Calculated properties

ScInAl2O6 (R3), -2% biaxial strain in the (11-20) plane by MACE-MPA-0 (machine-learned potential) -> average volume per atom 10 Å³ per atom
HfPtTe4 (P2/m) by vdW-DF-cx -> average volume per atom 28 Å³ per atom
nickel(IV) oxide (NiO$_{2}$) (Fd$\bar{3}$m) by vdW-DF2 -> average volume per atom 11 Å³ per atom
ScInAl$_{4}$N$_{6}$ (Cm), +1.5% biaxial strain in the (010) plane by PBEsol -> average volume per atom 12 Å³ per atom